Mg-Al compound MgAl2 [I4_1/amd, no. 141], r2SCAN-relaxed structure by LAK -> ρ₀λ product along a (constant mean free path approximation) 7.38 ×10⁻¹⁶ Ω m², ρλ along the c axis at constant λ 8.67 ×10⁻¹⁶ Ω m², resistivity-mean free path product ρλ in the constant-λ approximation (from the orientationally averaged conductivity) 7.76 ×10⁻¹⁶ Ω m²
amorphous Al2O3 with 7.2 OH per nm², reaction Mo(MeCp)(CO)2(NO) → Mo(MeCp)(CO)(NO)* + CO (Mo(MeCp)(CO)2(NO) = dicarbonyl(methylcyclopentadienyl)(nitrosyl)molybdenum) at a full inhibitor layer of (dimethylamino)trimethylsilane (bound by SiMe3(NMe2) + H* → SiC3H9* + C2H7N; 2.7 per nm²), less one molecule per cell,, 1.11 nm² cell, gas at 10 Pa by transition-state theory on optB88-vdW//r²SCAN+rVV10 (remark: not checked against measurements; from a constrained structure, not a true saddle; one patch of a glass that a learned potential made; the slab has a lower form; the true top may be higher; with estimated vibrations) -> Arrhenius E_a of the reaction from the adsorbed state at 250 °C 0.78 eV, log10 of the surface reaction rate constant relative to the adsorbed state, k in s⁻¹, T = 250 °C 5.6, log10(k_rev/s⁻¹) at 250 °C 5.7, log10 of the reaction probability per impingement at T = 250 °C -4.6
ZnO (zinc oxide), complex formed by a fluorine atom occupying an oxygen lattice site and a zinc vacancy (FO–VZn), charge +1, spin 1, about Cs symmetry, nucleus: O with 4 Zn at 1.95 to 1.98 Å, 3.02 Å from the atom with the most spin, mean of 2 alike by HSE -> ¹⁷O isotropic hyperfine coupling constant -1.88 MHz, anisotropic ¹⁷O hyperfine coupling constant b (A∥ = a + 2b) -2.95 MHz, e²qQ/h for ¹⁷O -0.61 MHz, electric field gradient asymmetry parameter 0.37, net spin within the atom's Voronoi cell 0.032 electrons, integrated s spin density inside the atomic PAW sphere 0.001 electrons
an isolated pair of neutral He and Ir atoms, lowest electronic state found, spin-unrestricted by scalar-relativistic r²SCAN -> expectation value of the S² operator with the atoms 0.35 Å apart 0.75, expectation value of the S² operator with the atoms 0.4 Å apart 0.75, expectation value of the S² operator with the atoms 0.45 Å apart 0.75, expectation value of the S² operator with the atoms 0.5 Å apart 0.75, expectation value of the S² operator with the atoms 0.6 Å apart 0.75, expectation value of the S² operator with the atoms 0.7 Å apart 0.75
TS of the ligand exchange AlH(CH3)2(g) + SiH2I2(g) → Al(CH3)2I(g) + SiH3I(g), via the spin-singlet route by ωB97X-D3(BJ) -> Al-H distance (breaking bond) 1.72 angstrom, Al-H Mayer bond order (breaking bond) 0.37, Si-I distance (breaking bond) 2.73 angstrom, Si-I Mayer bond order (breaking bond) 0.64, forming Al–I bond length 2.60 angstrom, Mayer bond order between the bond-forming Al and I atoms 0.67
Σ13 (320) twin boundary in B20 CoSi by RPBE (remark: not checked against measurements) -> grain boundary energy 1.250 J/m²
In-Ga-Zn oxide (amorphous, 2:1:3 metal atomic ratio), O atom (bonded to 4 Zn; 3.23 Å from the defect) at an O vacancy holding one H (charge -1; as H on metal; the missing O was bonded to 1 In, 2 Ga and 1 Zn; nearest metals Ga at 1.3 Å, In at 1.7 Å, Zn at 2.7 Å, Ga at 3.1 Å and Zn at 3.3 Å) by r²SCAN (remark: not checked against measurements; a learned potential made the glass; metals trap two of the electrons, and in HSE06 such forms are almost never as stable as charge +1; without the cell's charged background, about 0.2 eV higher per unit of positive charge; with the core hole its sign may differ) -> initial-state O 1s binding energy relative to the average for oxygen in the defect-free film -0.06 eV, initial-state O 1s core-level binding energy shift relative to the same atom in the defect-free structure -0.04 eV
dissociation of adsorbed CHOH into adsorbed HCO and adsorbed H on the Ru/Si-terminated (110) surface of CsCl-type RuSi by harmonic transition-state theory on r²SCAN+rVV10//rev-vdW-DF2 (remark: the same calculation in rev-vdW-DF2 missed its lab check on barriers) -> log10 of the rate constant of the forward reaction in s⁻¹ at 200 °C 7.6, log10 of the rate constant of the forward reaction in s⁻¹ at 300 °C 8.5, log10 of the rate constant of the forward reaction in s⁻¹ at 400 °C 9.2, lg(k_rev/s⁻¹) at 300 °C, site-normalised, unit coverages 6.1
MoF6 adsorbed on bare cubic TaN(100), distorted, coverage 0.65 per nm², intact by rev-vdW-DF2 (remark: the same calculation in r2SCAN+rVV10 missed its lab check; the thin slab distorts; the surface is metastable, as it has a lower form; at best metastable, as a reacted form is lower in r2SCAN+rVV10) -> adsorption energy (negative if bound) -4.96 eV
non-crystalline InGaZnO4, Ga atom (neighbours O at 1.86, 1.87, 1.92 and 1.93 Å; nearest metal Zn at 2.98 Å; 2.33 Å from the defect) at an O vacancy (charge +2; the missing O was bonded to 2 Ga and 1 Zn; nearest metals Ga at 2.3 Å, Zn at 2.6 Å, Ga at 3.0 Å, Ga at 3.4 Å and Zn at 3.4 Å) by HSE06 ΔSCF on r²SCAN geometries (remark: not checked against measurements; a learned potential made the glass; without the cell's charged background, about 0.2 eV higher per unit of positive charge) -> Ga 2p core-level binding energy shift relative to the Ga average in the defect-free film 0.77 eV
Mo(110)-(2×1)-O (θ = 1/2, 3-fold hollow sites), surface O atom (bonded to 3 Mo, and to Ta of the adsorbate; 0.4 Å above the adsorbate-free surface's top heavy atom; one of 2 alike) beside reacted Ta(NMe2)5 (split into C8H24N4Ta (on Mo and O) and C2H6N (on Mo)), surface coverage 0.89 nm⁻² by RPBE ΔSCF on r²SCAN+rVV10 geometries (remark: its lab check passed, but had no case like this; other products may be lower) -> O 1s core-electron binding energy (CEBE) from E_F on a scale anchored to one measured line 530.71 eV
polar orthorhombic ZrO2, germanium atom occupying a zirconium lattice site (GeZr) by DD-RSH-CAM -> trap level E_t − E_v (0/2-) 4.55 eV, trap depth E_c − E_t (0/2-) 1.91 eV